Calculated properties

PET-MAD-S 1.6 (machine-learned potential) gives the In_Mg defect in B4 MgO (substitution level 1/18) a substitution energy of 3.86 eV.